Simulation summary

PBEsol run on Hf₂Ir₂BiSb (P4̄m2) finished: V/N = 21 A^3/atom